Calculated properties

DFT-PBEsol predicts that Na2TiCrTe4 [P2/m, No. 10] has a net spin moment of 0.5 μ_B/atom.